When La4Cu3MoO12 [No. 11] is calculated with DFT (r2SCAN), the stiffness matrix element C46 is 1.7 GPa.

We ran DFT (r2SCAN) on Ca2NiSn8 [No. 123] and found that its stiffness matrix element C11 is 79.5 GPa, its stiffness matrix element C12 is 47.7 GPa, its stiffness matrix element C13 is 40.9 GPa, its stiffness matrix element C33 is 84.2 GPa, its stiffness matrix element C44 is 16.6 GPa and its stiffness matrix element C66 is 32.2 GPa.

When Sr4SnRuO8 [P4/mmm] is calculated with DFT (r2SCAN), the stiffness matrix element C11 is 256 GPa, the stiffness matrix element C12 is 49.2 GPa, the stiffness matrix element C13 is 86.3 GPa, the stiffness matrix element C33 is 248 GPa, the stiffness matrix element C44 is 65.1 GPa and the stiffness matrix element C66 is 58.5 GPa.

When ZnHPO4·H2O [No. 2] is calculated with r²SCAN+rVV10, the stiffness matrix element C24 is 4.2 GPa, the stiffness matrix element C25 is -0.2 GPa, the stiffness matrix element C26 is 11.0 GPa, the stiffness matrix element C34 is -2.1 GPa, the stiffness matrix element C35 is 9.5 GPa and the stiffness matrix element C36 is -2.9 GPa.

When YPt2Al4 [Pnma] is calculated with DFT (r2SCAN), the stiffness matrix element C44 is 74.0 GPa, the stiffness matrix element C55 is 41.8 GPa and the stiffness matrix element C66 is 57.7 GPa.

We ran DFT (r2SCAN) on Hf5FeCo4 [No. 123] and found that its stiffness matrix element C11 is 273 GPa, its stiffness matrix element C12 is 90.4 GPa, its stiffness matrix element C13 is 91.1 GPa, its stiffness matrix element C33 is 275 GPa, its stiffness matrix element C44 is 77.5 GPa and its stiffness matrix element C66 is 78.4 GPa.

We ran r²SCAN+rVV10 on AgSbS [No. 62] and found that its stiffness matrix element C44 is 12.8 GPa, its stiffness matrix element C55 is 20.7 GPa and its stiffness matrix element C66 is 2.7 GPa.

When NdRuGe [P4/nmm] is calculated with DFT (r2SCAN), the stiffness matrix element C11 is 175 GPa, the stiffness matrix element C12 is 58.6 GPa, the stiffness matrix element C13 is 56.3 GPa, the stiffness matrix element C33 is 113 GPa, the stiffness matrix element C44 is 28.7 GPa and the stiffness matrix element C66 is 90.5 GPa.